Calculations on YbCN2 in Pnma with r²SCAN shifted to the HSE06 gap yield a RI at 589 nm (along a) of 2.56, a refractive index at 589 nm for light polarized along b of 2.32 and a n (E ∥ c, λ = 589 nm) of 2.82. With hybrid DFT (HSE06), we obtain for SnMnCs2Cl6 in Fm-3m a calculated electronic band gap of 3.38 eV. With r²SCAN+U, we obtain for RuNiTeO6 in P-31c a slope of ln(magnetic moment) vs. ln(volume) of 0.28 and a hydrostatic bulk modulus of 142 GPa. With DFT (r2SCAN), we obtain for SnTl2F4 in P2_1/m a hole effective mass along [010] of 0.54 m0, an effective hole mass parallel to a of 2.4 m0 and an out-of-plane hole effective mass (⊥ ab) of 6.4 m0. Calculations on KAsF6 in R-3m with r²SCAN shifted to the HSE06 gap yield a refractive index in the long-wavelength limit of 1.41, a high-frequency dielectric constant of 1.98, a RI at 589 nm of 1.41, a long-wavelength Δn of 0.009, a 589 nm birefringence of 0.009 and an Abbe no. of 110. With r²SCAN+rVV10, we obtain for DyPo in Fm-3m a Dy 5d PDOS at EF (states/eV/Dy atom) of 1.04 and a Po 6p PDOS at EF (states/eV/Po atom) of 0.080. Calculations on Pt3GeBi5 in P31m with r²SCAN+rVV10 yield a density of states at the Fermi level with spin-orbit coupling of 0.41 per eV per atom. With DFT (r2SCAN), we obtain for ZnTi2N in Cmcm a plasma frequency of 2.97 eV, a square root of the mean-square Fermi velocity of 2.87 ×10⁵ m/s, a product of electrical resistivity ρ and carrier mean free path λ of 17.4 ×10⁻¹⁶ Ω m², an ωp,min of 2.42 eV, a largest principal value of ωp of 3.71 eV and a resistivity × MFP along the best axis of 10.9 ×10⁻¹⁶ Ω m². Calculations on Hf2Ni4GaAl in P-3m1 with DFT (r2SCAN) yield a mean imaginary part of the interband dielectric function from 800 to 2500 nm of 23. With DFT (r2SCAN), we obtain for SnNi2Ba in R-3m a mean Ba Bader volume of 29.5 Å3, a mean Ni Bader volume of 18.2 Å3 and a mean Sn Bader volume of 27.0 Å3. Calculations on Al5Rh3La2 in Ibam with DFT (r2SCAN) yield an absorptive part of the interband relative permittivity at 3 eV of 13 and an absorptive part of the interband relative permittivity at 5 eV of 8.7. Calculations on SnMgTe2 in R-3m with r²SCAN+rVV10 yield a Mg–Te nearest-neighbor distance of 3.00 Å and a Sn–Te nearest-neighbor distance of 3.17 Å. Calculations on VSnF4 in Cmmm with r²SCAN+U shifted to the HSE06 gap yield a RI at 589 nm (along a) of 1.81, a refractive index at 589 nm for light polarized along b of 1.79 and a n (E ∥ c, λ = 589 nm) of 1.96. Calculations on BiCu3Se3 in R-3 with DFT (r2SCAN) yield a Vzz at the Bi nucleus of 7.35 ×10²¹ V/m², a quadrupole asymmetry parameter for bismuth of 0.00, a modulus of the bismuth nuclear quadrupole coupling e²Qq/h of 75.0 MHz, a highest Bi NQR frequency of 12.5 MHz, a Vzz at the Cu nucleus of -2.71 ×10²¹ V/m² and a quadrupole asymmetry parameter for copper of 0.90. With DFT (r2SCAN), we obtain for PtIrNiTa in I-4m2 an atomic volume of 14.3 A^3/atom. With DFT (r2SCAN), we obtain for Ga2Co6Y3 in Im-3m a plasma frequency of 1.94 eV, a square root of the mean-square Fermi velocity of 1.46 ×10⁵ m/s, a product of electrical resistivity ρ and carrier mean free path λ of 26.8 ×10⁻¹⁶ Ω m² and a current spin polarisation P of 60 %.